crystal & system & method & remark & shortest bond length Ru-Ru [Å] & longest bond length Ru-Ru [Å] & bond length Ru-Cl (to the adsorbate) [Å] & bond length Ru-Ti (to the adsorbate) [Å] \\
\hline
bare Ru(0001) & surface Ru atom (bonded to 9 Ru, and to Cl and Ti of the adsorbate; 0.1 Å above the adsorbate-free surface's top heavy atom; one of 2 alike) beside the adsorbed product of the step TiCl3* → TiCl2* + Cl* (earlier: TiCl4 dissociates at its bond to Cl), coverage 0.99 per nm² & r2SCAN+rVV10 & the product may have lower forms & 2.61 & 2.75 & 2.51 & 2.97 \\